DFT results

Cu3AgSb4 (Cm); HSE06 (remark: doubtful: it includes the strain energy of another functional's geometry); formation energy: 0.1 eV per atom
ordered MoSe₁.₅Te₀.₂₅S₀.₂₅ (P1); r²SCAN+D3(BJ); mean distance from S to its 3 nearest neighbours: 2.508 Å
Cs₂PdTeO₆ (P-3m1), (11-20) slab, 12.8 Å film; r2SCAN; surface energy: 0.3 J/m²
Sr₂PdCuAs₂ (P-6m2), neutral antisite As on the Cu sublattice, 24-atom cell; HSEsol (remark: doubtful); density of states within about 0.4 eV of the Fermi level: 0.137 states/eV per atom
Pb2Sn2SeTe3 (R-3m), neutral Se vacancy, 32-atom cell, from the pure elements; PBEsol; formation energy: 2.2 eV
Ag₂SbS₃ (Imm2), (010) slab, 11.8 Å film; r2SCAN (remark: doubtful); work function: 5.5 eV
ordered In₀.₅Al₀.₅S (I4/mcm), (100) slab, 3.9 Å film; r²SCAN+D4; surface energy: 0.4 J/m²
Nb₆Mo₅Co (C2/m), neutral missing Mo atom (site 2 of 3), 24-atom cell; HSE06; density of states within about 0.4 eV of the Fermi level: 0.556 states/eV per atom